DFT results

1. ZrZnGa (F-43m): r2SCAN calculated electronic band gap 0.00 eV
2. K<sub>2</sub>SrNi<sub>2</sub>S<sub>4</sub> (C2/m): HSE06 (remark: doubtful) calculated electronic band gap 0.62 eV
3. Sr<sub>2</sub>CaRuSe<sub>6</sub> (I4/m): PBEsol+SOC calculated electronic band gap 0.00 eV
4. Zn<sub>2</sub>HfO<sub>4</sub> (C2/m), under biaxial strain of +1% in the (010) plane: DD-RSH-CAM+SOC calculated electronic band gap 6.07 eV